[PBE+D3(BJ)] InGaO3 (R32), -0.75% biaxial strain in the (0001) plane (remark: doubtful): directional harmonic mean hole mass ⟨1/mh*⟩⁻¹ = 2.223 mₑ
[WC] Ta4VN5 (P-6m2), -1.6% biaxial strain in the (0001) plane: density of states within about 0.2 eV of the Fermi energy = 0.058 states/eV per atom
[GGA-PBE] vanadium dioxide, 2D sheet: computed E_gap = 0.00 eV
[r2SCAN meta-GGA] ordered In₀.₅Ga₀.₅Se (I222, no. 23), -0.75% isotropic strain within the (001) plane: total energy per atom referenced to zero strain = 0.703 meV/atom, mean in-plane stress σ∥ (positive = tensile) = -0.518 GPa
[GGA-PBE] C₂Ge₃Si₄Sn (Cm, no. 8), -1% [001] uniaxial strain: density of states within about 0.2 eV of the Fermi energy = 0.114 states/eV per atom, total energy per atom referenced to zero strain = 1.167 meV/atom, uniaxial stress (tension positive) = -2.092 GPa
[GGA-PBE] PbBi (P4/mmm), -3% biaxial strain in the (110) plane, other dimensions held (remark: doubtful): total energy per atom referenced to zero strain = 18.43 meV/atom
[GGA-PBE] CCr₂Mo₂N₃ (P3m1, no. 156), +1.5% isotropic strain within the (101̄0) plane (remark: doubtful): density of states within about 0.2 eV of the Fermi energy = 0.513 states/eV per atom, total energy per atom referenced to zero strain = 9.630 meV/atom, mean in-plane stress σ∥ (positive = tensile) = 10.95 GPa
[vdW-DF-cx] ordered Nb₀.₅Ta₀.₅C (R3̄m, no. 166): density of states within about 0.2 eV of the Fermi energy = 0.336 states/eV per atom, average electron speed at the Fermi level = 7.424 10⁵ m/s